* cubic Ce$_6$Mg$_{23}$C [#225]: DFT-r2SCAN calculated band gap 0.00 eV
* hexagonal PdPtAg$_2$ [#194]: DFT-r2SCAN states at the Fermi level 0.43 per eV per atom
* monoclinic Li$_4$CoCrO$_6$ [#5]: r2SCAN+U electron density of states mass 2.4 m_e, effective density of conduction states at 300 K 9.1e+19 per cm³, distance to the next conduction band of its spin 0.70 eV, distance to the conduction bottom of the other spin 0.50 eV, hole mass 2.5 m_e, hole density of states mass 1.6 m_e
* rhombohedral AgAu$_8$Ga$_6$ [#148]: DFT-r2SCAN permittivity at 633 nm (ε1) -22, permittivity at 633 nm (ε2) 15
* tetragonal LaPt$_2$ZnGa [#119]: DFT-r2SCAN resistivity times mean free path along worst axis 19.6 ×10⁻¹⁶ Ω m²
* orthorhombic Cs$_3$KSe$_4$ [#71]: r2SCAN+rVV10 distance to the next valence band 0.06 eV
* monoclinic TlHg$_3$Se$_2$ [#12]: r2SCAN+rVV10 formation energy -0.20 eV per atom
* La2Be2GeO7 [P-421m]: DFT-r2SCAN electron density of states mass 0.57 m_e, effective density of conduction states at 300 K 1.1e+19 per cm³, distance to the next conduction band 0.34 eV, hole mass 2.8 m_e, hole density of states mass 2.6 m_e, effective density of valence states at 300 K 1e+20 per cm³
* CH10AlFN2O6P2 [Cmcm]: r2SCAN+rVV10 electron mass (along a) 0.55 m_e, electron mass (along c) 0.58 m_e, electron mass (along b) 0.59 m_e
* orthorhombic Ba$_3$Ga$_2$SnGe [#44]: DFT-r2SCAN volume 33.2 Å³ per atom
* orthorhombic Fe$_2$ScO$_2$(BO$_3$) [#55]: r2SCAN+U nearest neighbours (B–O) 1.38 Å, nearest neighbours (Fe–O) 1.97 Å, nearest neighbours (Sc–O) 2.08 Å
* Ba3PdAs4 [Immm]: r2SCAN+rVV10 electrons per atom (filled shells, As 4p) 4.2, band centre from the Fermi level (filled shells, As 4p) -2.57 eV
* HfZr3Au2 [P4mm]: DFT-r2SCAN nearest neighbours (Hf–Au) 2.91 Å, nearest neighbours (Zr–Au) 2.98 Å
* monoclinic Zr$_2$CoSn$_2$ [#12]: DFT-r2SCAN sizes of spin moments (with spin-orbit coupling, Co) 1.23 μB
* triclinic NiAsO$_2$ [#1]: r2SCAN+U shear modulus 36.2 GPa, Young's modulus 94.8 GPa, Poisson ratio 0.31, density 5.13 g/cm³, hydrostatic bulk modulus 76.8 GPa, universal anisotropy index 0.91
* rhombohedral Sr$_3$In(BO$_3$)$_3$ [#148]: DFT-r2SCAN field gradient Vzz (Sr) 4.24 ×10²¹ V/m², field gradient's asymmetry (Sr) 0.90, quadrupole coupling size (Sr) 31.3 MHz, highest NQR line (Sr) 4.86 MHz, field gradient Vzz (B) 2.72 ×10²¹ V/m², field gradient's asymmetry (B) 0.19
* Rb2PuCl5 [Pnma]: r2SCAN+rVV10 electron effective mass 8.40 electron masses
* cubic Tb$_3$Rh$_4$Ge$_{13}$ [#223]: DFT-r2SCAN states at the Fermi level 0.27 per eV per atom
* trigonal SrCa$_2$S$_3$ [#164]: DFT-r2SCAN hole mass (in the ab plane) 0.93 m_e, hole mass (along c) 0.91 m_e
* hexagonal ThIr$_3$B$_2$ [#191]: DFT-r2SCAN shear modulus 137 GPa, Young's modulus 350 GPa, Poisson ratio 0.28, density 16.5 g/cm³, hydrostatic bulk modulus 268 GPa, universal anisotropy index 0.33
* rhombohedral La$_2$YFe$_9$ [#166]: DFT-r2SCAN mean Bader charge (La) 0.94 e, mean Bader charge (Y) 1.66 e, mean Bader charge (Fe) -0.39 e
* monoclinic Ni$_2$RhCu [#8]: DFT-r2SCAN site moments (Rh) 0.65 μB, site moments (Cu) 0.05 μB
* Cs3SnGe2Br9 [P-3m1]: r2SCAN+rVV10 formation energy -1.27 eV per atom
* n = 2 Ruddlesden–Popper phase SrPr$_2$Al$_2$O$_7$: DFT-r2SCAN electron density of states mass 0.60 m_e, effective density of conduction states at 300 K 1.2e+19 per cm³, distance to the next conduction band 1.59 eV, hole mass 1.4 m_e, hole density of states mass 3.2 m_e, effective density of valence states at 300 K 1.4e+20 per cm³